Computed values

At the r2SCAN level, W4Mo (I4/m) shows a density of 17.41 g/cc, an energy above the convex hull of competing phases of 3 meV/atom, a cohesive energy E_c of 7.50 eV/atom and a density of states at the Fermi energy of 0.41 per eV per atom.
At the r2SCAN+U level, NiMn2O6 (P4_2/mnm) shows a density of 5.41 g/cc and an energy above the convex hull of competing phases of 130 meV/atom.
At the r2SCAN level, Ge2TcO6 (P-31m) shows a density of 6.38 g/cc, an energy above the convex hull of competing phases of 55 meV/atom and a cohesive energy E_c of 5.16 eV/atom.
At the HSEsol level, AgHg2InTe4 (P-42m) shows an E_form of -0.32 eV/atom.